Computed values

Sc5MgP6 (C2/m) by r2SCAN meta-GGA => plasma frequency 2.95 eV, rms Fermi velocity 5.53 ×10⁵ m/s, resistivity times mean free path 32.7 ×10⁻¹⁶ Ω m², lowest plasma frequency 2.90 eV, highest plasma frequency 2.98 eV, resistivity times mean free path along best axis 32.3 ×10⁻¹⁶ Ω m²
C5H10Ag2N4S2 (P2/c) by r²SCAN+rVV10 => field gradient Vzz (Ag) -15.2 ×10²¹ V/m², field gradient's asymmetry (Ag) 0.16, field gradient Vzz (S) 20.3 ×10²¹ V/m², field gradient's asymmetry (S) 0.17, quadrupole coupling size (S) 34.1 MHz, highest NQR line (S) 17.2 MHz